First-principles data

Q: What does PBEsol give for NaLiSn2F6 [R3]?
A: The volume is 15.2 Å³/atom.

Q: What does PBEsol give for ordered Zr2As0.75P0.25 [I4mm]?
A: The density of states within about 0.4 eV of the Fermi level is 0.593 states/eV per atom, the shear modulus (Hill average) is 57.42 GPa, the Young's modulus (Hill average) is 151.2 GPa, the highest zone-centre vibration of the computed cell is 313.1 cm⁻¹, the energy of mixing from Zr2As and Zr2P in the P4/nmm structure is 3.742 meV/atom and the Poisson's ratio (Hill average) is 0.317.

Q: What does r2SCANh give for LaCuSeTe [R-3m]?
A: The computed smallest direct gap is 1.545 eV.

Q: What does LDA give for MgGaAlSe2Te2 [C2]?
A: The volume is 27.3 Å³/atom.

Task: estimate the PBEsol result for BaPbLu4O8 [Amm2].
Answer: volume 14.5 Å³/atom

Q: What does AM05+SOC give for CoPt3 [R-3m]?
A: The computed band gap is 0.00 eV.

Q: What does r²SCAN give for CaB2HfO6 [R-3c]?
A: The volume is 11.3 Å³/atom.

Task: estimate the PBEsol result for Ca2SnP2 [Cmc21].
Answer: hole mass (harmonic mean over directions) 0.559 m_e and highest zone-centre vibration of the computed cell 311.2 cm⁻¹